First-principles data

Calculations on I on a lattice site (I$_\text{Rh}$) in Rh in Fm$\bar{3}$m with RPBE + defect scattering theory yield a residual resistivity in the dilute limit of 4.51 μΩ cm per at.%.
With rev-vdW-DF2, we obtain for an ordered monolayer of the thiol C6H6S (R-SH → RS* + ½ H2, R = phenyl) on clean Cu(111) single-crystal surface (4.55 molecules per nm², 2 per cell) (remark: not checked against measurements) a work function of the uncoated surface of 5.07 eV.
With PBE0-D3(BJ)/SMD//B3LYP-D4, we obtain for the wet-etch step in which aqueous H$_{2}$PO$_{4}$⁻ breaks the Si-O bond of the SiO$_{2}$ cluster model SiF$_{3}$-OSi(OH)$_{3}$ (3 further explicit waters, etchant at 1 mol/L, associative path) (remark: this method missed its lab check; in ωB97M-V/SMD it lies below a neighboring minimum, so is no barrier from that side) a Gibbs energy of the third transition state relative to the separated reactants (H transfer, 25 °C) of -10.3 kJ/mol.
With ωB97X-D3(BJ), we obtain for gaseous VCl3(NMe2)⁻ (triplet, anion of: trichloro(dimethylamido)vanadium) a shortest V-Cl distance (center to ligand) of 2.275 Å, a longest V-Cl distance (center to ligand) of 2.288 Å, a V-N distance of 1.858 Å, a smallest Cl-V-Cl angle of 108 degrees, a largest Cl-V-Cl angle of 112 degrees and a smallest Cl-V-N angle of 106 degrees.
With r2SCAN, we obtain for interstitial C at the Σ9 (221)[1-10] symmetric tilt grain boundary in fluorite CoSi2 (0.79 solute atoms per nm²) (remark: not checked against measurements) a segregation energy from the same sort of site in bulk CoSi2 (negative if bound) (most stable site) of -0.90 eV.
With RPBE//rev-vdW-DF2, we obtain for the reaction SiClI2* → SiClI* + I* on Si-terminated TaSi2(10-12) (remark: not checked against measurements; the surface itself rearranges) a reaction energy (each species adsorbed separately) of -0.18 eV.
Calculations on IrI3 adsorbed on Si-terminated IrSi(011) (axes b < a < c) with detailed balance with unit sticking on optB88-vdW//rev-vdW-DF2 (remark: the same calculation in rev-vdW-DF2 missed its lab check on binding energies) yield a log10 of the desorption rate constant in s⁻¹ (200 °C) of -35.2, a log10 of the desorption rate constant in s⁻¹ (300 °C) of -25.9 and a log10 of the desorption rate constant in s⁻¹ (400 °C) of -19.3.
With r2SCAN on r2SCAN+rVV10 geometries, we obtain for a surface Ti atom (bonded to 5 N, and to N of the adsorbate; 0.1 Å below the adsorbate-free surface's top heavy atom) beside intact adsorbed HNMe2 on clean (100)-oriented TiN surface (coverage 0.86 per nm²) a Bader charge of Ti (ground state) of 1.87 e and a Bader charge of Ti (with the core hole, counting its charge) of 1.49 e.
Calculations on the reaction O-H* + Ru(EtCp)2 → O-Ru(EtCp)* + EtCpH (Ru(EtCp)2 = bis(ethylcyclopentadienyl)ruthenium) at a full inhibitor layer of ethanol (bound by EtOH + OH* → C2H5O* + H2O; 5.4 per nm²) on a-Al$_{2}$O$_{3}$ with a surface OH coverage of 7.2 per nm² (1.11 nm² cell, gas at 10 Pa) with transition-state theory on optB88-vdW//r2SCAN+rVV10 (remark: not checked against measurements; a higher saddle may lie on the way; from a constrained structure, not a true saddle; one patch of a glass that a learned potential made; the slab has a lower form; with estimated vibrations) yield a Arrhenius activation energy of the reaction from the adsorbed state (250 °C) of 4.35 eV, a log10 of the rate constant of the reaction from the adsorbed state in s⁻¹ (250 °C) of -30.0 and a log10 of the reaction probability per collision (250 °C) of -39.7.
With PBEsol on r2SCAN geometries, we obtain for interstitial Cu in amorphous Ge$_{2}$As$_{3}$Se$_{5}$ (charge +1, mean over cells) (remark: not checked against measurements; a learned potential made the glass; the guest binds to a flaw of the glass in some cells) a barrier to migrate 10 Å from its lowest site of 0.90 eV.
With PBEsol, we obtain for O atoms randomly occupying interstitial sites in Ru$_{2}$Al$_{3}$ intermetallic in I4/mmm (6.0 per 100 lattice sites) (remark: a cell changed shape, which a film might not allow) a density of 6.78 g/cm³ and a volume change from the perfect crystal with as many sites (uncertain by 0.5 points or more) of 4.6 %.
With transition-state theory on r2SCAN+rVV10, we obtain for the reaction Cl* + H* → HCl(g) (recombinative desorption) at neighbouring atoms of two dimers in one row (Si-Cl and Si-H) on (001)-(2×1) surface of Si$_{0.5}$Ge$_{0.5}$ strained to silicon (−2.0%), hydrogen-terminated away from the reaction site (2.36 nm² cell) (remark: this method missed its lab check on barriers; a lower path may exist; one random arrangement of the alloy; the products lie above the transition state; the saddle may be that of another motion) a log10 of the rate constant of crossing the barrier in s⁻¹ (400 °C) of -9.4, a log10 of the rate constant of crossing the barrier in s⁻¹ (600 °C) of -4.1, a log10 of the rate constant of crossing the barrier in s⁻¹ (800 °C) of -0.8 and a log10 of the rate constant of crossing the barrier in s⁻¹ (1000 °C) of 1.5.
Calculations on the reaction O-Ru(C5H5)(CO)2* + H2O → O-Ru(OH)(CO)2* + CpH (co-reactant's ligand exchange; following O-H* + RuCpEt(CO)2 → O-Ru(C5H5)(CO)2* + C2H6; the grafted Ru is bonded to one O of the surface) on SiO$_{2}$(101) surface (α-cristobalite) bearing 4.9 OH/nm² as single silanols (1.63 nm² cell) with r2SCAN+rVV10 yield a length of the new Ru-O bond in the product of 1.93 Å.
With LAK on r2SCAN geometries, we obtain for indium-doped germanium (Fd-3m) with a substitutional dopant concentration of 8.1×10²⁰ cm⁻³ (1.85 at.%) (periodic array of neutral dopants, at the undoped r2SCAN lattice, no spin-orbit coupling, conduction band edge taken at L) (remark: not checked against measurements) an energy of the conduction valley at Γ relative to the band edge (undoped host) of 0.032 eV, a change on doping in the energy of the conduction valley at Γ relative to the band edge of -0.005 eV, an energy of the conduction valley at 0.81 of the way from Γ to X relative to the band edge (undoped host) of 0.300 eV and a change on doping in the energy of the conduction valley at 0.81 of the way from Γ to X relative to the band edge of -0.013 eV.
With ωB97M(2)//PBE0-D3(BJ), we obtain for the gas-phase reaction NbO(OH)3 → NbO(OH)2 + OH (remark: not checked against measurements) a bond dissociation enthalpy at 298 K of 498.7 kJ/mol.
Calculations on the reaction O-H* + Ru(PhEt)(Et-chd) → O-Ru(Et-chd)(PhEt·H)* (Ru(PhEt)(Et-chd) = (1-ethyl-1,4-cyclohexadiene)(ethylbenzene)ruthenium) on β-Si$_{3}$N$_{4}$(0001) surface terminated with 6.0 OH nm⁻² and 6.0 NH nm⁻² (1.50 nm² cell, gas at 10 Pa) with transition-state theory on rev-vdW-DF2//r2SCAN+rVV10 (remark: this method missed its lab check on sticking probabilities; a lower path may exist; the slab has a lower form; with estimated vibrations) yield a log10 of the rate constant of the reaction from the adsorbed state in s⁻¹ (250 °C) of 0.9.
With r2SCAN+rVV10, we obtain for a surface Ti atom (bonded to 5 O, and to O of the adsorbate; 0.6 Å below the adsorbate-free surface's top heavy atom) beside intact adsorbed MoO2Cl2 on bare anatase TiO2(101) (coverage 0.86 per nm²) (remark: partly dissociated, with a bond stretched by over 18%) a shortest bond length Ti-O of 1.81 Å, a longest bond length Ti-O of 2.07 Å and a bond length Ti-O (to the adsorbate) of 2.17 Å.
With rev-vdW-DF2, we obtain for RuF on Ru(0001) with 15.7 preadsorbed Si atoms per nm² (1.02 nm² cell) (remark: this method missed its lab check on clean surfaces; the layer is metastable) a formation energy (against Ru(s), HF(g) and H2(g)) of -0.61 eV and a change in adsorption energy from the clean surface (positive if weaker) of -0.86 eV.
Calculations on the step edge parallel to [010] between (100) terraces of Ir in Fm$\bar{3}$m (unreconstructed, one layer high, from the vicinal (501) surface with terraces 9.6 Å wide) with PBEsol (remark: such dipoles came out smaller than the few measured ones) yield a step dipole moment per period (positive if it lowers the work function) of 0.286 D.
With rev-vdW-DF2, we obtain for the dissociation of adsorbed C$_{2}$H$_{5}$ into adsorbed C$_{2}$H$_{4}$ and H on Mo/N-terminated β-Mo$_{2}$N(001) (remark: not checked against measurements) a reaction energy (each species adsorbed separately) of -0.39 eV.
Calculations on the dipolar dissociation (DD) channel e⁻ + TiCl(OH)$_{3}$ → [OH]⁻ + [TiCl(OH)$_{2}$]⁺ + e⁻ (gas phase) with PBE0-D3(BJ)//ωB97X-D3(BJ) (remark: not checked against measurements) yield a thermochemical threshold energy at 0 K of 10.69 eV.
Calculations on Zn on the Mg site (Zn$_\text{Mg}$) in magnesium oxide MgO (neutral, 1e20 defects/cm³) with PBEsol (partly with r2SCAN force constants) + T-matrix and Boltzmann transport (remark: the same calculation in r2SCAN missed its lab check) yield a reduction of the lattice thermal conductivity at 300 K of 15 % and an added thermal resistivity at 300 K of 3.3 m K/kW.
Calculations on an O atom (bonded to 3 In and 1 Ga; 3.32 Å from the defect) at interstitial H (charge -1; as H on metal; nearest metals In at 1.8 Å, In at 1.9 Å, In at 2.6 Å, Zn at 3.2 Å and In at 3.6 Å) in amorphous InGaZnO4 (cooled at 270 K/ps) with HSE06 on r2SCAN geometries (remark: such values missed their lab check; a learned potential made the glass; usually not the lowest form at this charge) yield a quadrupole coupling C_Q of ¹⁷O of -2.75 MHz.
Calculations on substitutional Zn on the Al site at the Σ5(310)[001] symmetric tilt grain boundary of CsCl-type NiAl (1.29 solute atoms per nm²) with r2SCAN + Landauer transport (remark: this method missed its lab check on pure metals' clean boundaries; may not be converged) yield a specific resistance added to the clean boundary's of -0.022 fΩ m², a specific resistance of 0.553 fΩ m², a mean electron reflection probability of 35.6 % and a Landauer conductance per area of 0.6445 ×10¹⁵ S/m².